First-principles data

La2SnSb [Cmcm, #63]; r²SCAN+rVV10; atomic volume 33.5 Å^3/atom